ωB97X-D3(BJ) run on gaseous MeCH=NH⁺, doublet, cation of: ethanimine finished: shortest C–H bond length = 1.087 angstrom, longest C-H bond = 1.107 angstrom, C–C distance = 1.495 angstrom, bond length r(C-N) = 1.235 angstrom, bond length r(N-H) = 1.018 angstrom
ωB97X-D3(BJ) run on gaseous NC4H8, name: the neutral radical of the pyrrolidino ligand finished: shortest C–H bond length = 1.101 angstrom, longest C-H bond = 1.110 angstrom, smallest carbon-carbon bond distance = 1.531 angstrom, maximum C-C bond length = 1.536 angstrom, bond length r(C-N) = 1.452 angstrom
ωB97X-D3(BJ) run on gaseous tmeda, name: tetramethylethylenediamine finished: shortest C–H bond length = 1.101 angstrom, longest C-H bond = 1.115 angstrom, bond length r(C-N) = 1.452 angstrom, C–C bond distance = 1.528 angstrom
ωB97X-D3(BJ) run on gaseous thd, name: the neutral radical of the 2,2,6,6-tetramethyl-3,5-heptanedionato ligand finished: shortest C–H bond length = 1.094 angstrom, longest C-H bond = 1.102 angstrom, smallest carbon-carbon bond distance = 1.463 angstrom, maximum C-C bond length = 1.541 angstrom, bond length r(C-O) = 1.226 angstrom